First-principles data

## InGaZnO4 (amorphous), O atom (bonded to 1 In, 1 Ga and 1 Zn; 2.75 Å from the defect) at an O vacancy holding one H (charge +1; as H on metal; the missing O was bonded to 3 In and 1 Zn; nearest metals Zn at 1.9 Å, In at 2.0 Å, In at 2.4 Å, In at 2.4 Å and Ga at 3.5 Å)
HSE06 on r2SCAN geometries results
remark: such values missed their lab check; a learned potential made the glass
NQCC C_Q for ¹⁷O: 4.48 MHz

## a (101) superlattice of rutile TiO2 and HfO2, 2 and 1 cation planes in turn, stress-free, space group P21/c
r2SCAN+rVV10 results
remark: not checked against measurements; the rutile cell can't hold a distortion that may lower it
mean titanium–ligand distance: 1.960 angstrom
smallest nearest-neighbor distance around Ti: 1.905 angstrom
Ti-site ECoN: 5.9
greatest distance of any Ti atom from its ideal site: 0.09 angstrom
mean hafnium–ligand distance: 2.068 angstrom
smallest nearest-neighbor distance around Hf: 2.052 angstrom